First-principles data

We ran HSE06-D3(BJ)//r²SCAN+rVV10 with a CCSD(T) cluster correction on the reaction PH3(g) → PH2* + H* (dissociative adsorption) at the two atoms of one dimer (bare Si and bare Si) on bromine-passivated (2×1) reconstruction of the silicon (001) surface, outside the reaction site (2.36 nm² cell) (remark: not checked against measurements) and found that its adsorption energy before reaction (negative if bound) is -1.46 eV and its reaction energy (from the separated reactants to the product) is -2.49 eV. When the etch step (*O)SiF3 + CF4(g) → *OCF3 + SiF4(g) (CF4 breaking the last Si-O back bond; once the site has reacted with 1 HF) on non-crystalline SiO2 bearing 4.1 fluorine atoms per nm² (at the Si that starts bonded to F at 1.56, F at 1.57, F at 1.57 and O at 1.61 Å, whose 1.61 Å bond breaks, 1.45 nm² cell) is calculated with HSE06-D3(BJ)//r²SCAN+rVV10 with a CCSD(T) cluster correction (remark: not checked against measurements; one patch of a glass that a learned potential made; one site of one small amorphous model; the surface is metastable, as it has a lower form), the adsorption energy before reaction (negative if bound) is -0.12 eV, the reaction energy (from the separated reactants to the separated products) is 0.07 eV, the reaction energy (from the separated reactants to the adsorbed products, before desorption) is -0.22 eV and the desorption energy of the gaseous product is 0.29 eV. When the reaction Ge2H6(g) → GeH3* + GeH3* (dissociative adsorption; GeH3 goes to the Ge atom and GeH3 to the Si atom) at the two atoms of one dimer (bare Ge and bare Si) on otherwise H-covered Ge(001)-2×1 (2.56 nm² cell) is calculated with r²SCAN+rVV10 (remark: not checked against measurements), the adsorption energy before reaction (negative if bound) is -0.61 eV and the reaction energy (from the separated reactants to the product, at the best site found) is -2.35 eV.